Calculated properties

At the PET-OMat-S (machine-learned potential) level, CeNiPb [P63/mmc, hexagonal] shows a formation energy per atom of -0.32 eV atom⁻¹.
According to r²SCAN, CO2 [P42/mnm] (started as P41212) (remark: doubtful: it includes the strain energy of another functional's geometry) has a formation energy per atom of -1.39 eV atom⁻¹.
According to SevenNet-0 (machine-learned potential), Co2Ge3Hf3V [Amm2, orthorhombic] has a formation energy per atom of -0.63 eV atom⁻¹.
According to SevenNet-l3i5 (machine-learned potential), Co4Fe4NiPt [Amm2, orthorhombic] has a formation energy per atom of -0.07 eV atom⁻¹.
At the SevenNet-l3i5 (machine-learned potential) level, C16H8F2N2O2 [P21/c] (remark: doubtful: it includes the strain energy of another functional's geometry) shows a formation energy per atom of -0.28 eV atom⁻¹.
At the DFT-LDA level, Cu2In2Mg3 [R-3m, rhombohedral] (remark: doubtful: it includes the strain energy of another functional's geometry) shows a formation energy per atom of -0.08 eV atom⁻¹.
At the MACE-MPA-0 (machine-learned potential) level, Ti5Co6Cu [Immm] shows a formation energy per atom of -0.36 eV atom⁻¹.
At the PET-OMat-S (machine-learned potential) level, FeSe4 [C2/m] shows a formation energy per atom of -0.12 eV atom⁻¹.
According to HSE, Ca2In [P-62m] (remark: doubtful: it includes the strain energy of another functional's geometry) has a formation energy per atom of -0.40 eV atom⁻¹.
According to GGA-PBEsol, NbCu2 [Immm] has a formation energy per atom of 0.10 eV atom⁻¹.
According to PET-OMAD-S (machine-learned potential), Mg2Sc2Pt3 [R-3m] has a formation energy per atom of -0.98 eV atom⁻¹.
According to r2SCAN+rVV10, GeSSe3Sn [Cm, monoclinic] has a formation energy per atom of -0.31 eV atom⁻¹.